Computed values

## Ga5AlIrCa (P4mm)
SevenNet-0 (machine-learned potential) results
ΔHf: -0.38 eV atom⁻¹

## ZrNi2Sn (P63/mmc)
r2SCAN+rVV10 results
ΔHf: -0.55 eV atom⁻¹

## Sn2CoCe6 (P-62m)
PET-OMat-S (machine-learned potential) results
ΔHf: -0.35 eV atom⁻¹

## BiCu6AsS8 (F-43m)
DFT-PBEsol results
ΔHf: -0.23 eV atom⁻¹

## Ta3Te2 (I4/mmm)
DFT (LDA) results
remark: doubtful: it includes the strain energy of another functional's geometry
ΔHf: -0.25 eV atom⁻¹

## Nb2SrBa2O8 (R-3m)
DFT-PBEsol results
ΔHf: -2.98 eV atom⁻¹

## Ni16RhIrTa4 (P-1)
DFT-PBEsol results
ΔHf: -0.27 eV atom⁻¹

## Y5Sc3As8 (R-3m)
DFT (r2SCAN) results
ΔHf: -1.74 eV atom⁻¹

## AlAgZr (P-6m2)
MS-B86bl results
remark: doubtful: it includes the strain energy of another functional's geometry
ΔHf: -0.37 eV atom⁻¹

## MoV2Si2 (P4/mbm)
r2SCAN-L results
remark: doubtful: it includes the strain energy of another functional's geometry
ΔHf: -0.38 eV atom⁻¹

## Cs2HOCl (P21/m)
DFT (r2SCAN) results
ΔHf: -1.74 eV atom⁻¹

## In5Y4Ba (P4/mmm)
WC results
remark: doubtful: it includes the strain energy of another functional's geometry
ΔHf: -0.54 eV atom⁻¹

## Al4PtSi (R-3m)
optB88-vdW results
remark: doubtful: it includes the strain energy of another functional's geometry
ΔHf: -0.50 eV atom⁻¹

## Zn5S2SeTe2 (Cm)
PET-MAD-S 1.6 (machine-learned potential) results
ΔHf: -0.78 eV atom⁻¹

## Au3CuAg2I8 (C2)
SevenNet-l3i5 (machine-learned potential) results
ΔHf: -0.22 eV atom⁻¹

## Pd2CoCuIn8 (I4/mmm)
DFT (r2SCAN) results
ΔHf: -0.24 eV atom⁻¹